[rev-vdW-DF2] Tl4O4Cl2IBr (Fmm2) (remark: doubtful: it includes the strain energy of another functional's geometry): mixing energy relative to Tl₂O₂ClBr and Tl₂O₂ClI in the Pmm2 structure = -3.090 meV atom⁻¹